We ran transition-state theory on r2SCAN+rVV10 on a single adatom of Ru on Cu(100) with one quarter of its top-layer sites taken by Ag (remark: not checked against measurements; the adatom is metastable, as it's lower once it enters or rearranges the surface; the added element's arrangement is assumed) and found that its hopping rate per path in the easiest direction at 25 °C is 210 s⁻¹, its hopping rate per path in the easiest direction at 100 °C is 25000 s⁻¹, its hopping rate per path in the easiest direction at 250 °C is 5.7e+06 s⁻¹ and its hopping rate per path in the easiest direction at 400 °C is 1.2e+08 s⁻¹.
We ran transition-state theory on r2SCAN+rVV10 on a lone molybdenum adatom on Mo(110) (remark: this method missed its lab check on barriers) and found that its hopping rate per path in the easiest direction at 25 °C is 250 s⁻¹, its hopping rate per path in the easiest direction at 100 °C is 24000 s⁻¹, its hopping rate per path in the easiest direction at 250 °C is 4.4e+06 s⁻¹ and its hopping rate per path in the easiest direction at 400 °C is 8e+07 s⁻¹.
When a single W adatom on Ru(0001) covered by one pseudomorphic Re layer is calculated with transition-state theory on RPBE with r2SCAN+rVV10's prefactor (remark: not checked against measurements; the added element's arrangement is assumed), the hopping rate per path in the easiest direction at 25 °C is 6900 s⁻¹, the hopping rate per path in the easiest direction at 100 °C is 360000 s⁻¹, the hopping rate per path in the easiest direction at 250 °C is 3.2e+07 s⁻¹ and the hopping rate per path in the easiest direction at 400 °C is 3.9e+08 s⁻¹.
When the Cu adatom on pseudomorphic 2 ML Ag/W(110) is calculated with transition-state theory on r2SCAN+rVV10 (remark: not checked against measurements; a lower site may have been missed; a lower route may have been missed; the added element's arrangement is assumed), the hopping rate per path in the easiest direction at 25 °C is 5.3e+06 s⁻¹, the hopping rate per path in the easiest direction at 100 °C is 7.5e+07 s⁻¹, the hopping rate per path in the easiest direction at 250 °C is 1.6e+09 s⁻¹ and the hopping rate per path in the easiest direction at 400 °C is 8.4e+09 s⁻¹.